{"formula": "HfSSe", "sg": "P3m1", "case": "(0001) biaxial strain, ε = -1.5%", "xc": "rev-vdW-DF2", "remark": "without LO-TO splitting", "maximum zone-center phonon frequency (no LO-TO splitting) [cm⁻¹]": 303}
{"formula": "TaMoC2", "sg": "R-3m", "case": "at 9 GPa", "xc": "GGA-PBE", "cell volume per atom [Å³/atom]": 10.6}
{"formula": "NaCl-type CdTe", "case": "(001) biaxial strain, ε = -4.5%", "xc": "rSCAN", "DOS within ~0.2 eV of EF [states/eV per atom]": 0.265, "⟨vF⟩ [10⁵ m/s]": 6.449, "energy relative to the unstrained structure [meV atom⁻¹]": 40.36, "mean biaxial stress (tension positive) [GPa]": -5.710}
{"formula": "GaBCO", "case": "two-dimensional structure", "xc": "HSE03", "remark": "doubtful", "ionization potential (IP) [eV]": 6.71}
{"formula": "BiSbAs2O10", "sg": "P-1", "case": "(100) biaxial strain, ε = +2%", "xc": "GGA-PBE", "calculated minimum direct energy gap [eV]": 0.888}
{"formula": "Ga3GdO6", "sg": "R3", "xc": "r²SCAN", "electron effective mass [m0]": 0.29}
{"formula": "α-quartz GeO2", "sg": "P3221", "xc": "HSE", "calculated band gap Eg [eV]": 5.34, "observed": "band gap 6.6 eV (hexagonal, quartz type)"}
{"formula": "V2AgLiO4", "sg": "P2/m", "xc": "GGA-PBE", "total magnetic moment per atom [μ_B/atom]": 0.50}
{"formula": "Si3C", "sg": "P-3m1", "xc": "LDA", "cell volume per atom [Å³/atom]": 16.0}
{"formula": "ordered CdW0.5Mo0.5O4", "sg": "P2", "case": "under uniaxial strain of +1.2% in the [001] direction", "xc": "GGA-PBE", "cell volume per atom [Å³/atom]": 13.1}
{"formula": "AuPtNb6", "sg": "Pm-3", "case": "(001) biaxial strain, ε = -0.8%", "xc": "r²SCAN", "calculated density [g/cm3]": 11.40, "average nearest-neighbor distance ⟨dNN⟩ [angstrom]": 2.626, "shortest Pt–neighbor distance in the first coordination shell [angstrom]": 2.870, "first-shell Pt bond distance (max.) [angstrom]": 2.898, "lattice strain perpendicular to the (001) planes [%]": 0.466}
{"formula": "CdPtSi", "sg": "F-43m", "xc": "SCAN", "DOS within ~0.2 eV of EF [states/eV per atom]": 0.401, "⟨vF⟩ [10⁵ m/s]": 10.03}
{"formula": "WCaBa2S6", "sg": "I4/m", "case": "(001) biaxial strain, ε = -2%", "xc": "PET-MAD-S 1.6 (machine-learned potential)", "cell volume per atom [Å³/atom]": 24.5}
{"formula": "MgHgSe2", "sg": "R3m", "case": "+1.6% biaxial strain in the (0001) plane", "xc": "GGA-PBE", "cell length a [angstrom]": 4.421, "cell parameter along the c axis [angstrom]": 20.79, "calculated density [g/cm3]": 5.419, "average nearest-neighbor distance ⟨dNN⟩ [angstrom]": 2.643, "shortest Se–neighbor distance in the first coordination shell [angstrom]": 2.609, "first-shell Se bond distance (max.) [angstrom]": 2.718}
{"formula": "Ruddlesden-Popper SnBa2O4", "case": "(001) biaxial strain, ε = +1.5%", "xc": "PET-OMat-S (machine-learned potential)", "remark": "without LO-TO splitting", "maximum zone-center phonon frequency (no LO-TO splitting) [cm⁻¹]": 507}
{"formula": "Sn2LaRbO6", "sg": "P4/mmm", "case": "(100) biaxial strain, ε = -0.75%", "xc": "GGA-PBEsol", "cell volume per atom [Å³/atom]": 13.4}